1. ScBC (0001) (P6_3/mmc, hexagonal): the study of adsorption in BEEF-vdW (on RPBE's structures) BEEF-vdW ensemble uncertainty in the H adsorption energy 0.10 eV, σ(E_ads) of CO from the BEEF-vdW ensemble 0.43 eV, σ_BEEF-vdW(ΔE_ads(H) − ΔE_ads(CO)) 0.36 eV
2. Cs2PrF5 (101) (Pnma, orthorhombic): band alignment in G0W0 (on r²SCAN's bands) (remark: 4f levels left out) G₀W₀ ionization energy (IE) of the lowest-energy facet 9.41 eV, depth of the G0W0 conduction band minimum below the vacuum level at the most stable surface -1.07 eV